Computed values

Task: estimate the HSE06 on r2SCAN geometries result for an O atom (bonded to 1 In and 3 Zn at 1.98 to 2.14 Å) in amorphous InGaZnO4 (cooled at 3 K/ps) (defect-free, quenched sample 1) (remark: such values missed their lab check; a learned potential made the glass).
Answer: quadrupole coupling C_Q of ¹⁷O -1.54 MHz